Computed values

Compound & Symmetry & System & observed & Functional & Remark & Result \\
\hline
AlSiS3 & P-31m, no. 162 & - & - & PET-OMat-S+D3(BJ) (machine-learned potential) & without LO-TO splitting & maximum zone-center phonon frequency (no LO-TO splitting) 616 1/cm \\
SnNb2SSe5 & P3m1, no. 156 & - & - & r2SCAN+D3(BJ) & - & lowest zone-center optical phonon frequency (negative if imaginary) 21.19 1/cm \\
delta-SnAu & P63/mmc, no. 194 & - & a = 4.328, c = 5.523 Å (hexagonal), density = 11.74 g/cm³ (δ, NiAs type) & r2SCAN meta-GGA & - & length of lattice vector a 4.359 Å; unit-cell parameter c 5.600 Å; density 11.38 g/cc; average nearest-neighbour interatomic distance 2.840 Å; smallest separation between any gold atom and another atom 2.800 Å \\
MgCa2Si3 & R-3m, no. 166 & - & - & DFT (PBEsol) & - & lowest zone-center optical phonon frequency (negative if imaginary) -192.0 1/cm \\
Re3Ta & P2/m, no. 10 & - & - & DFT-LDA & - & average volume per atom 15 Å3/atom \\
Al4CuIr2Ag & P4mm, no. 99 & - & - & PET-OMat-S (machine-learned potential) & - & bulk modulus K 136 GPa \\
ZnP2Te & R3m, no. 160 & - & - & SCAN+rVV10 & - & E_form 0.1 eV/atom \\
FeCa2O3 & Immm, no. 71 & - & - & PET-OMat-S (machine-learned potential) & - & average volume per atom 13 Å3/atom \\
HfSnS4 & C2/m & - & - & SevenNet-l3i5 (machine-learned potential) & doubtful: it includes the strain energy of another functional's geometry & E_form -1.0 eV/atom \\
BiAl2SbO8 & Immm, no. 71 & - & - & r2SCAN+D4 & - & hole conductivity effective mass (directional harmonic mean) 1.307 mₑ \\
15R-ZnS & R3m & -4.5% uniaxial strain along [1-100], other dimensions held & - & r2SCAN meta-GGA & - & average nearest-neighbour interatomic distance 2.292 Å; minimum first-shell coordination distance d_min of S 2.291 Å; longest center-to-vertex distance in the S coordination polyhedron 2.308 Å \\
Heusler SnCo2Fe & - & - & - & DFT (PBEsol) & - & lowest zone-center optical phonon frequency (negative if imaginary) 177.8 1/cm \\